Computed values

formula	space group	case	functional	result
V₂TiS₄Se₂	#164	on the lattice of TiSn2S4Se2	r2SCAN+rVV10	calculated electronic band gap 0.00 eV
BaRbSb	#194	-	DFT-r2SCAN	hole conductivity effective mass (directional harmonic mean) 0.204 m_e
ZnHg₃SeTe₃	#160	-	DFT-HSE06	calculated electronic band gap 0.00 eV
AuC2N3	Cmcm	-	G0W0+BSE	binding energy of the lowest zero-momentum exciton 0.613 eV; refractive index at 589 nm including excitonic effects 2.268